Calculations on an O atom (bonded to 2 Ga and 1 Zn; 3.94 Å from the defect) at interstitial H (charge +1; as a hydroxyl; nearest metals Ga at 2.3 Å, Ga at 2.6 Å, In at 2.7 Å, Ga at 2.9 Å and Ga at 3.1 Å) in InGaZnO$_{4}$ (amorphous, low density, 4.75 g/cm³) with r2SCAN (remark: not checked against measurements; a learned potential made the glass; includes a lasting rearrangement of the glass; without the cell's charged background, about 0.2 eV higher per unit of positive charge; with the core hole its sign may differ) yield an initial-state O 1s core-level binding energy shift relative to the O average in the defect-free film of 0.34 eV and an O 1s BE shift (initial state only, same atom, defective minus pristine) of 0.21 eV.